Calculated properties

Compound; Symmetry; Functional; Remark; E_f [eV per atom]
Mg4LiAg2; R-3m; HSE; doubtful: it includes the strain energy of another functional's geometry; -0.14
Mg8Ir2MnCu; P422; HSE; not the ground state; -0.23
In₂Al₅P₇; R3m; PET-MAD-S 1.6 (machine-learned potential); -; -0.61
Cs₃AuI₂; I4/mmm; rev-vdW-DF2; -; -1.31